Computed values

Q: What does HSE12 give for Ba$_2$Sr$_3$Pd (Immm, #71)?
A: The DOS within ~0.2 eV of E$_F$ is 0.695 states/eV per atom.